{"compound": "α-quartz silicon dioxide", "space_group": "#154", "system": "complex of a substitutional boron impurity at the silicon site and a substitutional tin impurity at the silicon site, charge 0, spin 1/2, about C1 symmetry, nucleus: Si with 4 O at 1.60 to 1.62 Å, 3.44 Å from the atom with the most spin", "method": "HSE06 hybrid DFT", "integrated spin magnetization in the atom's Voronoi volume [electrons]": 0.000}
{"compound": "amorphous InGaZnO4 quenched at 270 K/ps", "system": "Zn atom (bonded to 3 O; 3.95 Å from the defect) at an O vacancy (charge 0; the missing O was bonded to 1 Ga and 2 Zn; nearest metals Ga at 1.5 Å, Zn at 1.7 Å, Zn at 1.9 Å, Ga at 2.7 Å and Ga at 2.7 Å)", "method": "r2SCAN meta-GGA", "remark": "such values missed their lab check; a learned potential made the glass; includes a lasting rearrangement of the glass", "⁶⁷Zn C_Q [MHz]": -52.1, "asymmetry parameter of the nuclear quadrupole interaction": 0.81}